Computed values

## GaSnTaO₆ in P4₂nm, no. 102
r2SCAN0 results
formation energy: -2.42 eV/atom

## NaSrP in F-43m, no. 216
r2SCAN results
formation energy: -0.97 eV/atom

## CsRbY₂Ti₃O₁₀ in P-1, no. 2
r2SCAN results
formation energy: -3.27 eV/atom

## Ba2O(O2) in P4/nmm
r2SCAN results
formation energy: -2.34 eV/atom

## Sr₇Ag₂₄AuF₄₈ in Cmm2, no. 35
r2SCAN results
formation energy: -1.96 eV/atom

## orthorhombic gadolinium aluminate
HSE06 results
formation energy: -3.40 eV/atom
observed: formation enthalpy -1785 kJ/mol (perovskite, 298 K)

## LiBa₁₅GdNi₁₅O₃₂ in P1, no. 1
r2SCAN+U results
formation energy: -2.05 eV/atom

## AgAuAl₂O₄ in P2/m, no. 10
r2SCAN results
formation energy: -2.15 eV/atom